1. Mg4In4Sn(001) slab (#139), 6.6 Å film: HSEsol (remark: doubtful: it includes the strain energy of another functional's geometry) surface energy 0.70 J/m2
2. CaBi2O4(001) slab (#12), 18.3 Å film: HSE06 surface energy 0.19 J/m2
3. MgHg3ZnTe5 (R3m), (11-20) surface, 4.5 Å film: WC (remark: doubtful: it includes the strain energy of another functional's geometry) surface energy 0.24 J/m2
4. A15 Fe (Pm-3n), (001) surface, 7.2 Å film: r²SCAN surface energy 2.42 J/m2; vs observed: Fe (δ, Im-3m): mean surface energy 2.22 J/m² (high temperature, near melting point)
5. ordered In0.4Ga0.6P0.8As0.2(010) slab (#8), 8.0 Å film: HSE06 surface energy 0.68 J/m2
6. YZrGe(100) slab (#129), 4.1 Å film: HSE06 (remark: doubtful: it includes the strain energy of another functional's geometry) surface energy 1.48 J/m2
7. Sr3Rh4Zn2(001) slab (#12), 8.3 Å film: rev-vdW-DF2 (remark: doubtful: it includes the strain energy of another functional's geometry) surface energy 1.11 J/m2
8. Mg5ZnO6(110) slab (#115), 11.9 Å film: SevenNet-0 (machine-learned potential) surface energy 0.94 J/m2
9. ScTi4Ir5 (P4/mmm), (110) surface, 6.2 Å film: SevenNet-l3i5 (machine-learned potential) surface energy 1.59 J/m2
10. Au2Zn2In (P4/mbm), (100) surface, 11.7 Å film: HSE06 (remark: doubtful: it includes the strain energy of another functional's geometry) surface energy 0.75 J/m2
11. NbAlC(110) slab (#129), 6.6 Å film: PET-OMAD-S (machine-learned potential) surface energy 1.34 J/m2
12. Nb4W3(0001) slab (#166), 6.5 Å film: HSE06 (remark: doubtful: it includes the strain energy of another functional's geometry) surface energy 3.71 J/m2
13. MnRhTe(110) slab (#216), 4.3 Å film: PET-OMat-S (machine-learned potential) surface energy 0.78 J/m2
14. Y2PtTe(11-20) slab (#166), 4.1 Å film: r2SCAN+D3(BJ) surface energy 1.09 J/m2
15. SrLa3Zn2(101) slab (#123), 10.9 Å film: HSE06 (remark: doubtful: it includes the strain energy of another functional's geometry) surface energy 0.78 J/m2
16. ScTaO4 (scandium tantalate) (#31), (100)-oriented surface, 5.9 Å film: HISS+SOC (remark: doubtful: it includes the strain energy of another functional's geometry) surface energy 0.61 J/m2
17. Ca3Pd2Ag(110) slab (#123), 10.0 Å film: optB86b-vdW (remark: doubtful: it includes the strain energy of another functional's geometry) surface energy 0.84 J/m2
18. Pd3Ag(0001) slab (#194), 9.1 Å film: SOGGA surface energy 1.54 J/m2
19. wurtzite AlP (P63mc), (11-20) surface, 3.9 Å film: PET-OMAD-S+D3(BJ) (machine-learned potential) surface energy 1.08 J/m2
20. LiRaFeF6(11-20) slab (#149), 10.6 Å film: GGA-PBEsol surface energy 0.44 J/m2
21. Nb2CN (Imm2), (100) surface, 4.5 Å film: GGA-PBEsol surface energy 3.06 J/m2
22. CrB-type strontium monogermanide(001) slab, 10.3 Å film: PET-OMAD-S (machine-learned potential) surface energy 0.65 J/m2
23. Ta2PdAl3(10-10) slab (#194), 8.9 Å film: GGA-PBEsol surface energy 2.30 J/m2
24. Zr3Pd2In(110) slab (#123), 8.9 Å film: HSE06 (remark: doubtful: it includes the strain energy of another functional's geometry) surface energy 1.37 J/m2
25. Sc3Au2Cu(110) slab (#123), 4.7 Å film: r2SCAN+rVV10+SOC (remark: doubtful: it includes the strain energy of another functional's geometry) surface energy 1.43 J/m2
26. MoSi2-type Ti2Pd(101) slab, 8.8 Å film: AM05 (remark: doubtful: it includes the strain energy of another functional's geometry) surface energy 2.39 J/m2
27. NdNi2Sb2(100) slab (#129), 4.4 Å film: PET-OMat-S (machine-learned potential) surface energy 0.65 J/m2
28. Sr5Si4(010) slab (#12), 9.6 Å film: GGA-PBEsol surface energy 0.89 J/m2
29. LaIrZn(100) slab (#62), 10.6 Å film: r2SCAN+SOC (remark: doubtful: it includes the strain energy of another functional's geometry) surface energy 1.54 J/m2
30. MgLaPd2Ge2(10-10) slab (#164), 11.2 Å film: GGA-PBEsol surface energy 1.55 J/m2
31. MgScCu2(10-10) slab (#194), 7.6 Å film: PET-OMat-S (machine-learned potential) surface energy 1.47 J/m2
32. Mg5In(100) slab (#38), 9.7 Å film: r2SCAN+SOC (remark: doubtful: it includes the strain energy of another functional's geometry) surface energy 0.75 J/m2